| Formula | Symmetry | Case | Functional | Remark | Result |
|---|---|---|---|---|---|
| monoclinic gallium(III) oxide | - | point defect Rh<sub>Ga</sub>, lowest formation energy configuration for each q | DD-r²SCAN | the supercell may bias an open shell's anisotropy; not checked against measurements | minimum principal component of the elastic dipole tensor, charge state +2, Fermi level at the valence band maximum (positive for expansion) 0.6 eV; intermediate principal component of the defect elastic dipole in charge state +2, Fermi energy at the valence-band maximum, positive for a defect that expands the host 3.1 eV; maximum eigenvalue of the elastic dipole tensor P<sub>ij</sub> for q = +2 and E<sub>F</sub> = E<sub>VBM</sub> (positive = expansive) 4.7 eV |
| IGZO | P2/m, no. 10 | point defect Zn<sub>Ga</sub>, cation-ordered supercell, global-minimum configuration found per charge state | HSEsol | the supercell may bias an open shell's anisotropy; not checked against measurements | minimum principal component of the elastic dipole tensor, charge state +1, Fermi level at the valence band maximum (positive for expansion) 0.7 eV; intermediate principal component of the defect elastic dipole in charge state +1, Fermi energy at the valence-band maximum, positive for a defect that expands the host 3.0 eV; maximum eigenvalue of the elastic dipole tensor P<sub>ij</sub> for q = +1 and E<sub>F</sub> = E<sub>VBM</sub> (positive = expansive) 3.7 eV |
| 4H-SiC | P63mc | O on C's site, in its lowest form at each charge | DFT (r2SCAN) | not checked against measurements | minimum principal component of the elastic dipole tensor, charge state +2, Fermi level at the valence band maximum (positive for expansion) -7.9 eV; intermediate principal component of the defect elastic dipole in charge state +2, Fermi energy at the valence-band maximum, positive for a defect that expands the host 1.5 eV; maximum eigenvalue of the elastic dipole tensor P<sub>ij</sub> for q = +2 and E<sub>F</sub> = E<sub>VBM</sub> (positive = expansive) 1.5 eV |
| β-silicon nitride | - | C<sub>Si</sub>-O<sub>N</sub> complex, lowest formation energy configuration for each q | DD-r²SCAN | not checked against measurements | minimum principal component of the elastic dipole tensor, charge state -1, Fermi level at the valence band maximum (positive for expansion) -12.7 eV; intermediate principal component of the defect elastic dipole in charge state -1, Fermi energy at the valence-band maximum, positive for a defect that expands the host -7.7 eV; maximum eigenvalue of the elastic dipole tensor P<sub>ij</sub> for q = -1 and E<sub>F</sub> = E<sub>VBM</sub> (positive = expansive) 2.9 eV |
| zinc-blende gallium(III) arsenide | - | B<sub>Ga</sub>-H<sub>i</sub> complex, lowest formation energy configuration for each q | DD-r²SCAN | - | lowest eigenvalue of the elastic dipole tensor in charge state 0 (positive for lattice expansion) -7.0 eV; intermediate eigenvalue of the elastic dipole tensor in charge state 0 (positive for lattice expansion) -7.0 eV; largest principal value of the elastic dipole tensor in charge state 0 (positive for lattice expansion) 5.0 eV |
| α-aluminum oxide | R-3c, no. 167 | point defect Sn<sub>Al</sub>, lowest formation energy configuration for each q | DD-r²SCAN | not checked against measurements | minimum principal component of the elastic dipole tensor, charge state +1, Fermi level at the valence band maximum (positive for expansion) 12.9 eV; intermediate principal component of the defect elastic dipole in charge state +1, Fermi energy at the valence-band maximum, positive for a defect that expands the host 12.9 eV; maximum eigenvalue of the elastic dipole tensor P<sub>ij</sub> for q = +1 and E<sub>F</sub> = E<sub>VBM</sub> (positive = expansive) 19.0 eV |
| rutile GeO2 | P42/mnm | interstitial Cl, in the lowest form on its migration path | DFT (PBEsol) | a rival form or path lies close; not checked against measurements | minimum principal component of the elastic dipole tensor, charge state +1, Fermi level at the valence band maximum (positive for expansion) 2.5 eV; intermediate principal component of the defect elastic dipole in charge state +1, Fermi energy at the valence-band maximum, positive for a defect that expands the host 27.8 eV; maximum eigenvalue of the elastic dipole tensor P<sub>ij</sub> for q = +1 and E<sub>F</sub> = E<sub>VBM</sub> (positive = expansive) 61.3 eV |
| diamond cubic Si | Fd-3m | Zn on Si's site next to a vacancy of Si, in its lowest form at each charge | hybrid DFT (HSE06) | - | minimum principal component of the elastic dipole tensor, charge state -1, Fermi level at the valence band maximum (positive for expansion) -23.8 eV; intermediate principal component of the defect elastic dipole in charge state -1, Fermi energy at the valence-band maximum, positive for a defect that expands the host -13.5 eV; maximum eigenvalue of the elastic dipole tensor P<sub>ij</sub> for q = -1 and E<sub>F</sub> = E<sub>VBM</sub> (positive = expansive) -6.2 eV |
| hexagonal La2O3 | P-3m1 | interstitial H next to interstitial H, in its lowest form at each charge | DFT (r2SCAN) | not checked against measurements | lowest eigenvalue of the elastic dipole tensor in charge state 0 (positive for lattice expansion) 1.0 eV; intermediate eigenvalue of the elastic dipole tensor in charge state 0 (positive for lattice expansion) 2.9 eV; largest principal value of the elastic dipole tensor in charge state 0 (positive for lattice expansion) 3.6 eV |
| wurtzite GaN | P63mc | Mg on Ga's site next to interstitial H, in its lowest form at each charge | DD-r²SCAN | not checked against measurements | lowest eigenvalue of the elastic dipole tensor in charge state 0 (positive for lattice expansion) 4.3 eV; intermediate eigenvalue of the elastic dipole tensor in charge state 0 (positive for lattice expansion) 8.6 eV; largest principal value of the elastic dipole tensor in charge state 0 (positive for lattice expansion) 9.4 eV |
| monoclinic HfO2 | P21/c | Cd on Hf's site, in its lowest form at each charge | DFT (r2SCAN) | not checked against measurements | lowest eigenvalue of the elastic dipole tensor in charge state 0 (positive for lattice expansion) 3.9 eV; intermediate eigenvalue of the elastic dipole tensor in charge state 0 (positive for lattice expansion) 12.1 eV; largest principal value of the elastic dipole tensor in charge state 0 (positive for lattice expansion) 15.3 eV |
| low quartz (silicon dioxide) | - | B<sub>Si</sub>-F<sub>O</sub> complex, lowest formation energy configuration for each q | DD-r²SCAN | not checked against measurements | lowest eigenvalue of the elastic dipole tensor in charge state 0 (positive for lattice expansion) -4.0 eV; intermediate eigenvalue of the elastic dipole tensor in charge state 0 (positive for lattice expansion) -2.8 eV; largest principal value of the elastic dipole tensor in charge state 0 (positive for lattice expansion) 2.3 eV |
| wurtzite AlN | P63mc | Li on Al's site next to Ti on Al's site, in its lowest form at each charge | hybrid DFT (HSE06) | not checked against measurements | minimum principal component of the elastic dipole tensor, charge state -2, Fermi level at the valence band maximum (positive for expansion) -7.6 eV; intermediate principal component of the defect elastic dipole in charge state -2, Fermi energy at the valence-band maximum, positive for a defect that expands the host 21.5 eV; maximum eigenvalue of the elastic dipole tensor P<sub>ij</sub> for q = -2 and E<sub>F</sub> = E<sub>VBM</sub> (positive = expansive) 21.7 eV |
| monoclinic zirconium dioxide | P2<sub>1</sub>/c, no. 14 | H<sub>i</sub>-O<sub>i</sub> complex, lowest formation energy configuration for each q | hybrid DFT (HSE06) | not checked against measurements | minimum principal component of the elastic dipole tensor, charge state -1, Fermi level at the valence band maximum (positive for expansion) 2.3 eV; intermediate principal component of the defect elastic dipole in charge state -1, Fermi energy at the valence-band maximum, positive for a defect that expands the host 5.5 eV; maximum eigenvalue of the elastic dipole tensor P<sub>ij</sub> for q = -1 and E<sub>F</sub> = E<sub>VBM</sub> (positive = expansive) 8.2 eV |
| carbon | Fd-3m, no. 227 | point defect Si<sub>i</sub>, in the energetically most favorable arrangement on its migration route | DFT (PBEsol) | the same calculation in r2SCAN missed its lab check | lowest eigenvalue of the elastic dipole tensor in charge state 0 (positive for lattice expansion) 35.2 eV; intermediate eigenvalue of the elastic dipole tensor in charge state 0 (positive for lattice expansion) 41.5 eV; largest principal value of the elastic dipole tensor in charge state 0 (positive for lattice expansion) 83.8 eV |
| bixbyite In2O3 | Ia-3 | vacancy of O, in its lowest form at each charge | DD-r²SCAN | the supercell may bias an open shell's anisotropy; not checked against measurements | minimum principal component of the elastic dipole tensor, charge state +1, Fermi level at the valence band maximum (positive for expansion) 0.3 eV; intermediate principal component of the defect elastic dipole in charge state +1, Fermi energy at the valence-band maximum, positive for a defect that expands the host 2.4 eV; maximum eigenvalue of the elastic dipole tensor P<sub>ij</sub> for q = +1 and E<sub>F</sub> = E<sub>VBM</sub> (positive = expansive) 3.8 eV |
| HfZrO4 | Pc | Al on Zr's site next to N on O's site, an ordered alloy, in its lowest form at each charge | DD-r²SCAN | the supercell may bias an open shell's anisotropy; not checked against measurements | minimum principal component of the elastic dipole tensor, charge state +1, Fermi level at the valence band maximum (positive for expansion) -0.5 eV; intermediate principal component of the defect elastic dipole in charge state +1, Fermi energy at the valence-band maximum, positive for a defect that expands the host 0.9 eV; maximum eigenvalue of the elastic dipole tensor P<sub>ij</sub> for q = +1 and E<sub>F</sub> = E<sub>VBM</sub> (positive = expansive) 3.6 eV |
| hafnium orthosilicate | I4<sub>1</sub>/amd, no. 141 | point defect P<sub>i</sub>, in the energetically most favorable arrangement on its migration route | hybrid DFT (HSE06) | not checked against measurements | minimum principal component of the elastic dipole tensor, charge state -1, Fermi level at the valence band maximum (positive for expansion) 10.0 eV; intermediate principal component of the defect elastic dipole in charge state -1, Fermi energy at the valence-band maximum, positive for a defect that expands the host 22.0 eV; maximum eigenvalue of the elastic dipole tensor P<sub>ij</sub> for q = -1 and E<sub>F</sub> = E<sub>VBM</sub> (positive = expansive) 36.4 eV |